With r2SCAN meta-GGA, we obtain for Y6RhO12 [R-3] a nearest-neighbour bond length d(Rh–O) of 1.95 Å and a nearest-neighbour bond length d(Y–O) of 2.18 Å.